Computed values

When the reaction SiH3CH3* → CH3* + SiH3* on Ni/Si-terminated NiSi(111) precovered with 0.6 iPr-dad per nm² (1.54 nm² cell, iPr-dad: 1,4-diisopropyl-1,4-diazabutadiene) is calculated with RPBE//rev-vdW-DF2 (remark: an adsorbed state may be short-lived; a lower path, on which other bonds change too, may exist; the reactant is unbound in this method, so this means little), the forward activation barrier from the adsorbed reactant is 1.94 eV.
When the gas-phase abstraction Rh(EtCp)(chd) + OH → Rh(cyclo[C(CHCH3)CHCHCHCH])(chd) + H2O (chd: 1,3-cyclohexadiene) is calculated with r²SCAN-D4//ωB97X-D3(BJ) (remark: the same calculation in ωB97M-V missed its lab check on activation energies; a lower saddle may exist), the ΔH‡(298 K) relative to separated reactants on the doublet surface is -34.0 kJ mol⁻¹.
When SiH4 adsorbed on CsCl-type RuSi(110), Ru/Si termination, O precoverage 13.4 nm⁻² (cell cross-section 0.97 nm^2) is calculated with rev-vdW-DF2 (remark: this method missed its lab check on clean surfaces; the surface itself rearranges; the layer rearranges into a lower form than its reference; it may split as it lands; may include a further rebuilding of the surface), the chemisorption or physisorption energy (negative if bound) is -0.24 eV.
We ran HSEsol on F incorporated on the O sublattice complexed with Y incorporated on the Hf sublattice (FO–YHf) in monoclinic hafnium oxide (space group P2_1/c) (lowest-energy configuration for each charge state) (remark: one charge would lose its carrier to a band; not checked against measurements) and found that its (−1/0) level relative to the valence band maximum is 5.66 eV, its pressure coefficient of ε(0/-1) − EV is 25 meV/GPa and its d(EC − ET)/dp, 0/-1 level is -14 meV/GPa.
When C on O's site next to Ti on Hf's site in HfZrO4 (space group Pc) (polar orthorhombic phase, Hf and Zr in alternate (001) planes, charge -1, spin 1/2, on the O site with 2 Hf and 1 Zr at a mean 2.11 Å, about C1 symmetry, nucleus: Zr with 6 O at 2.03 to 2.32 Å and 1 C at 2.27 Å, 2.27 Å from the atom with the most spin) is calculated with PBEsol on HSE06 geometries (remark: hardly checked against measurements for such a metal; this charge is never the stable one; the isotropic part is numerically unsure by about 3 MHz; the isotropic part lacks core polarization), the ⁹¹Zr isotropic hyperfine coupling constant is -2.60 MHz.
When the removal of one surface atom as SiO(g) on 4H-SiC(000-1):H (one H per top C atom) following adsorption of 24.4 O per square nanometre (0.98 nm^2 surface supercell) is calculated with r²SCAN+rVV10 (remark: not checked against measurements; a rebuilt layer, which a real surface needn't reach; an upper bound; on the hexagonally stacked one of this polytype's two terraces), the energy of removal at the most favourable site found, using surface ligands where any are needed is 8.56 eV.
When a single In adatom at an A step (with a square microfacet) of Ru(0001) is calculated with transition-state theory on r²SCAN+rVV10 with PBEsol's prefactor (remark: this method missed its lab check on barriers; the slab's magnetism may be an artefact), the per-path rate constant for adatom hopping on the terrace at 25 °C is 3.5e+10 s⁻¹.
When La incorporated on the Al sublattice (LaAl) in InAlP2 (space group P-4m2) (atoms exchanged with reservoirs of the pure elements) is calculated with rev-vdW-DF2 with HSE06 band edges (remark: not converged with the cell's size; not checked against measurements), the defect formation energy at mid-gap is 0.33 eV and the thermodynamically stable charge state at EF = E_VBM + Eg/2 is 0.00 e.
When BH3 on the (100) surface of rhodium is calculated with RPBE//rev-vdW-DF2 (remark: the same calculation in rev-vdW-DF2 missed its lab check on binding energies), the ΔG of adsorption at 200 °C and a pressure of 10 Pa, harmonic adsorbate model is -1.18 eV, the ΔG of adsorption at 300 °C and a pressure of 10 Pa, harmonic adsorbate model is -0.94 eV and the ΔG of adsorption at 400 °C and a pressure of 10 Pa, harmonic adsorbate model is -0.70 eV.
We ran r²SCAN-D4/SMD//B3LYP-D4 on Hf–O bond cleavage in Hf(OH)3-OHf(OH)3 (a cluster model of HfO2) by H3PO4 in aqueous solution (+1 explicit H₂O, etchant 1 mol/L, metal coordinates the incoming group first) (remark: this method missed its lab check; the change with temperature is unreliable; the metal has fewer neighbors than in many solids, so may react far more easily than its film; the metal may hold too few waters; ωB97M-V's barriers on metals are below measured ones; forms with a further bridge, which can be much lower, were left out) and found that its log10 of the Eyring rate constant per bond (s⁻¹) at 80 °C and 1 M etchant is 4.6 and its log10 of the Eyring rate constant per bond (s⁻¹) at 160 °C and 1 M etchant is 5.8.
When the polar Pca2₁ phase of HfO2 with 6.25 cat.% K and compensating vacancies on 4.69% of O sites (0 GPa, Hf30K2O61 quasirandom supercell, single configuration, single domain, 1-axis on the long axis, 3-axis on the polarization vector as defined from cubic fluorite) is calculated with r²SCAN+rVV10 (remark: not checked against measurements; the polar phase is strongly distorted), the elastic constant C11 is 336 GPa, the elastic constant C22 is 361 GPa, the elastic constant C33 is 366 GPa, the elastic constant C23 is 126 GPa, the elastic constant C13 is 110 GPa and the elastic constant C12 is 129 GPa.
When the reaction Cu(dmap)2* → Cu(dmap)* + dmap* on Al-terminated θ-CuAl2(001) precovered with 5.5 CH3 per nm² (1.83 nm² cell, dmap: 1-dimethylamino-2-propoxide) is calculated with r²SCAN+rVV10//rev-vdW-DF2 (remark: the same calculation in rev-vdW-DF2 missed its lab check on clean surfaces' barriers; the surface itself rearranges; the layer rearranges into a higher form than its reference, and a lower one may exist; the clean surface's value is doubtful), the coverage-induced shift of the transition-state energy from its clean-surface value, both relative to the gas phase is 1.26 eV.